MgMnP [Pnma, No. 62]
functional: r2SCAN
avg. Bader charge (Mg): 1.63 e
avg. Bader charge (Mn): 0.38 e
avg. Bader charge (P): -2.01 e